{"compound": "ordered Zr0.5Ti0.5Te2", "space_group": "P2/m", "system": "nickel-on-titanium substitution (NiTi), site fraction 1/4", "method": "MACE-MPA-0 (machine-learned potential)", "remark": "doubtful: it includes the strain energy of another functional's geometry", "ΔE_sub [eV]": 2.45}
{"compound": "SrPb2Te2Se", "space_group": "Immm", "method": "hybrid DFT (HSE06)", "calculated band-gap energy [eV]": 1.53}
{"compound": "sodium indium germanide NaInGe", "space_group": "F-43m", "system": "cadmium-on-sodium substitution (CdNa), site fraction 1/8", "method": "r2SCAN-L", "density of states within about 0.4 eV of the Fermi energy [states/eV per atom]": 0.149}
{"compound": "H3Sn2PCO3Cl2", "space_group": "P-1", "system": "As substituting for P, 1 in 4", "method": "rVV10", "ΔE_sub [eV]": 3.22}
{"compound": "ordered SiTe0.25S1.75", "space_group": "P1", "method": "r2SCAN+D3(BJ)", "incompressibility [GPa]": 15}
{"compound": "silver mercury aluminum telluride AgHg2AlTe4", "space_group": "I-42m", "system": "indium-on-mercury substitution (InHg), dopant: In, 6.25%", "method": "hybrid DFT (HSE06)", "calculated largest energy gap near the Fermi level [eV]": 0.844, "calculated E_gap (HOMO-LUMO) [eV]": 0.000}
{"compound": "Ga7AlAs8", "space_group": "Cmm2", "system": "Si substituting for As (site 1 of 4), 1 in 16", "method": "DFT (LDA)", "remark": "doubtful: it includes the strain energy of another functional's geometry", "ΔE_sub [eV]": 1.21}
{"compound": "Co-Pd-Al compound Co2PdAl3", "space_group": "P4/mmm", "method": "SevenNet-l3i5 (machine-learned potential)", "formation energy per atom [eV per atom]": -0.73}
{"compound": "Pb2CdSnTe4", "space_group": "R3m", "system": "neutral Pb-on-Te antisite (next to 3 Pb and 3 Sn), 32-atom cell, from the pure elements", "method": "DFT-PBEsol", "E_form [eV]": 1.62}
{"compound": "V-Pd compound VPd", "space_group": "P4/nmm", "system": "(100) facet, film thickness 4.6 Å", "method": "hybrid DFT (HSE06)", "remark": "doubtful: it includes the strain energy of another functional's geometry", "surface energy γ [J/m2]": 1.69}
{"compound": "Hf4Cr3C2N5", "space_group": "R3m", "system": "Zr substituting for Hf (site 3 of 4), 8.33% Zr", "method": "DFT (r2SCAN)", "density of states within about 0.4 eV of the Fermi energy [states/eV per atom]": 0.321, "spin polarization near the Fermi level [%]": 15.28, "M_tot per cell [Bohr magnetons]": 19.54, "largest on-site spin moment [Bohr magnetons]": 2.422}
{"compound": "(11-20)-oriented Ti4ZnGeC2 surface", "space_group": "P-6m2", "system": "film thickness 4.6 Å", "method": "DFT (r2SCAN)", "average nearest-neighbour interatomic distance [angstrom]": 2.167, "slab thickness d between the centres of the outermost atoms [angstrom]": 2.955, "closest atom–atom distance [angstrom]": 1.987}
{"compound": "RhAu2Bi4", "space_group": "C2/m", "system": "neutral Rh-on-Au antisite (next to 2 Au and 6 Bi), 28-atom cell, from the pure elements", "method": "DFT (r2SCAN)", "E_form [eV]": 0.11}
{"compound": "Co-Ni-Pt compound Co10Ni5Pt", "space_group": "Immm", "method": "DFT (r2SCAN)", "average distance from Ni to its 12 nearest neighbors [angstrom]": 2.494}
{"compound": "Rh-Pd compound RhPd5", "space_group": "Cmmm", "method": "hybrid DFT (HSE06)", "density of states within about 0.2 eV of the Fermi energy [states/eV per atom]": 1.194}
{"compound": "MgTi2O4", "space_group": "R3m", "system": "S substituting for O (site 4 of 4), 1 in 16", "method": "MACE-MPA-0 (machine-learned potential)", "ΔE_sub [eV]": 4.04}